Computed values

Within HSE06 hybrid DFT, Si incorporated on the As sublattice adjacent to a Ga-on-As antisite defect in zinc blende GaAs (space group F-43m) (charge +1, spin 1, about Cs symmetry, nucleus: As with 4 Ga at 2.45 to 2.48 Å, 3.88 Å from the atom with the most spin, mean of 2 alike) (remark: the ground state is unsure) is found to have a C_Q(⁷⁵As) of 29.1 MHz, an asymmetry parameter of the electric-field-gradient (EFG) tensor of 0.29, an atomic spin population (Voronoi partitioning) of 0.039 electrons, a net s-electron spin within the atom's projector augmented-wave sphere of 0.002 electrons, a PAW-sphere p spin population of the atom of 0.021 electrons and a d-orbital spin population in the atom's PAW sphere of 0.001 electrons.